DFT results

orthorhombic InGaAl3Sb5 in #44, (010)-oriented surface, 4.4 Å thick; PET-OMat-S (machine-learned potential); surface energy per unit area 0.40 J/m^2
Ca2IrO4 in Cmmm, neutral Ca interstitial, 28-atom cell, from the pure elements; PBEsol; formation enthalpy -3.21 eV
B2 VTc, (110)-oriented surface, 8.5 Å thick; PBEsol; density of states N(E) averaged over approximately EF ± 0.2 eV 0.922 states/eV per atom
hexagonal RhZn2Ga in #194; HISS; density of states N(E) averaged over approximately EF ± 0.4 eV 0.371 states/eV per atom
monoclinic Ca2NiSn2 in #12, Al_Sn (9-fold site), 1/12 substitution; optPBE-vdW (remark: doubtful: it includes the strain energy of another functional's geometry); substitution energy E_sub 0.83 eV
rhombohedral Hf2ZrTi5N8 in #160, C_N (site 2 of 8), 12.5% C-doped; r2SCAN; lattice constant a 3.091 Å; lattice parameter c 60.56 Å; mean dopant-site bond length (CN = 6) 2.153 Å; volume change per atom 0.792 %
monoclinic Ba3NiRu2Ir3Sb4As2 in #5; BEEF-vdW; density of states N(E) averaged over approximately EF ± 0.4 eV 0.608 states/eV per atom
hexagonal UPdSn in #194, (10-10)-oriented surface, 4.3 Å thick; PBEsol; electron work function 4.60 eV
tetragonal MnAgZn in #129, C_i^{×}, simulation box of 24 atoms; PBEsol+DMFT; maximum PM-phase persistent d-shell moment 2.883 μB; largest instantaneous d-shell magnetic moment 3.226 μB
Fe6Ga2Al in C2/m; PBEsol; polycrystalline P-wave velocity 5.446 km s⁻¹; transverse acoustic velocity vT in polycrystalline form 2.450 km s⁻¹; Debye temperature from elastic constants 359.6 K
monoclinic YPt2In in #11; r2SCAN; E_form -1.04 eV atom⁻¹
tetragonal ZrPS in #129, (100)-oriented surface, 7.1 Å thick; r2SCAN+SOC; EA 4.56 eV